formula & space group & method & result \\
\hline
ZnMnF5 & C2/c & r2SCAN+U & bandgap pressure coefficient αP -30.2 meV/GPa; computed band-gap deformation potential dE_g/d ln V 1.93 eV; computed logarithmic volume derivative of the minimum direct bandgap 1.65 eV; slope of ln(magnetic moment) vs. ln(volume) 0.11; bulk modulus of elasticity 63.9 GPa \\
Cd2ZnTe3 & Cc & r2SCAN+rVV10 & bandgap pressure coefficient αP 80.7 meV/GPa; computed band-gap deformation potential dE_g/d ln V -3.68 eV; computed logarithmic volume derivative of the minimum direct bandgap -3.68 eV; bulk modulus of elasticity 45.6 GPa \\
CaC4O4 & I4_1/amd & DFT (r2SCAN) & bandgap pressure coefficient αP -21.5 meV/GPa; computed band-gap deformation potential dE_g/d ln V 1.40 eV; computed logarithmic volume derivative of the minimum direct bandgap 1.30 eV; bulk modulus of elasticity 65.0 GPa \\
langbeinite-type K2Mg2Be3F12 & - & DFT (r2SCAN) & bandgap pressure coefficient αP 106 meV/GPa; computed band-gap deformation potential dE_g/d ln V -4.92 eV; computed logarithmic volume derivative of the minimum direct bandgap -5.07 eV; bulk modulus of elasticity 46.6 GPa \\
La4NS3Cl3 & P63mc & DFT (r2SCAN) & bandgap pressure coefficient αP -6.2 meV/GPa; computed band-gap deformation potential dE_g/d ln V 0.37 eV; computed logarithmic volume derivative of the minimum direct bandgap 0.40 eV; bulk modulus of elasticity 59.9 GPa \\
YTiTaO6 & P-31c & DFT (r2SCAN) & bandgap pressure coefficient αP 13.1 meV/GPa; computed band-gap deformation potential dE_g/d ln V -2.10 eV; computed logarithmic volume derivative of the minimum direct bandgap -2.28 eV; bulk modulus of elasticity 160 GPa \\
SrAl2S4 & Cccm & DFT (r2SCAN) & bandgap pressure coefficient αP -34.4 meV/GPa; computed band-gap deformation potential dE_g/d ln V 1.32 eV; computed logarithmic volume derivative of the minimum direct bandgap 1.11 eV; bulk modulus of elasticity 38.5 GPa \\
C11H11NOS2 & P-1 & r2SCAN+rVV10 & bandgap pressure coefficient αP -27.4 meV/GPa; computed band-gap deformation potential dE_g/d ln V 0.32 eV; computed logarithmic volume derivative of the minimum direct bandgap 0.32 eV; bulk modulus of elasticity 11.6 GPa \\